PBEsol on rescaled r2SCAN geometries run on Cu [Fm-3m], substitutional In-Pt pair (both on Cu sites), 108-site cell, d_pair = 3.56 Å, site-to-site distance 3.57 Å, 4 host neighbors in common (remark: the same calculation in r2SCAN missed its lab check on indium's pairs in Cu and Ag) finished: binding energy (positive if they attract) = 0.029 eV
HSE06+rVV10 on r2SCAN+rVV10 geometries run on one Cs atom on a free-standing pristine HfS2 monolayer with the octahedral 1T structure (remark: the same calculation in r2SCAN+rVV10 missed its lab check) finished: binding energy (at its deepest site, against the free atom, positive if bound) = 2.89 eV